According to optB88-vdW//rev-vdW-DF2, the dissociation of adsorbed RuCl4 into adsorbed RuCl3 and Cl on Zn-precovered Ru(0001) (15.7 Zn atoms per nm²) (A = 1.02 nm²) (remark: the same calculation in rev-vdW-DF2 missed its lab check on clean surfaces' barriers) has an activation barrier relative to the adsorbed reactant of 0.62 eV, a transition-state energy relative to the gas-phase reactant of -3.21 eV and an E_TS(covered) − E_TS(clean), both relative to the gas phase of 2.56 eV.